Simulation summary

DFT-HSE06 predicts that Y3Ge5 in P-62c has a DOS within ~0.4 eV of EF of 0.241 states/eV per atom.

SOGGA predicts that a neutral missing tantalum atom (V_{Ta}) in TaSi3C4 in Amm2 (32 atoms per supercell) has a DOS within ~0.4 eV of EF of 0.099 states/eV per atom.

DFT-HSE06 gives Sc2Co7NiAl2 in Cmm2 (close pair) a DOS within ~0.4 eV of EF of 0.329 states/eV per atom, a spin polarization near the Fermi level of -1.75 %, a total spin magnetic moment of the cell of 25.05 μB and a largest single-site spin moment (m_max) of 1.995 μB.

mBEEF predicts that lithium on the zirconium site (Li_{Zr}) in rocksalt ZrN (12.5% Li substitution) has a DOS within ~0.4 eV of EF of 0.255 states/eV per atom.

DFT-r2SCAN predicts that substitutional barium (Ba_{Nb}) in bcc Nb (3.12% Ba substitution) has a DOS within ~0.4 eV of EF of 1.308 states/eV per atom.

OFR2 predicts that carbon on the boron site (C_{B}) in La3Pt9ZnB2 in P-3m1 (substitution level 1/4) has a DOS within ~0.4 eV of EF of 0.260 states/eV per atom.

DFT-r2SCAN predicts that a neutral titanium antisite on the aluminum site (Ti_{Al}) in TiGaAl in I41/amd (24 atoms per supercell) has a DOS within ~0.4 eV of EF of 0.509 states/eV per atom.

SOGGA predicts that a neutral Sr interstitial in Sr6AuN in C2/m (32-atom cell) has a DOS within ~0.4 eV of EF of 0.812 states/eV per atom.